rhombohedral Co2O3 (No. 167), spin-paired calculation; DFT-r2SCAN; atomic volume 8 Å³/atom
orthorhombic SnZrO4 (No. 65); DFT-r2SCAN; hole polaron level depth (ε_pol − E_VBM) 1.45 eV; hole self-trapping energy 0.341 eV